{"compound": "Cd2Zn3S2Se3", "space_group": "Imm2", "system": "(100) surface, 6.0 Å film", "method": "r2SCAN meta-GGA", "ionization potential [eV]": 5.80}
{"compound": "YAlSn2", "space_group": "P4/mmm", "system": "neutral H interstitial, 32-atom cell, from the pure elements", "method": "DFT-LDA", "remark": "doubtful", "formation energy [eV]": 0.65}
{"compound": "FeIrO4", "space_group": "I41md", "system": "Mn_Fe, 1 in 4", "method": "vdW-DF-cx", "density of states within about 0.4 eV of the Fermi level [states/eV per atom]": 0.552, "spin polarisation near the Fermi level [%]": 8.12, "net spin moment of the cell [μB]": 1.192, "largest spin moment on one atom [μB]": 2.429}
{"compound": "Y6CoBiSb", "space_group": "P-6", "method": "PET-OMat-S (machine-learned potential)", "formation energy [eV per atom]": -0.55}